Computed values

BEEF-vdW run on trigonal Mn2Ru3Zn in P-3m1 finished: net magnetic moment μ = 0.81 Bohr magnetons per atom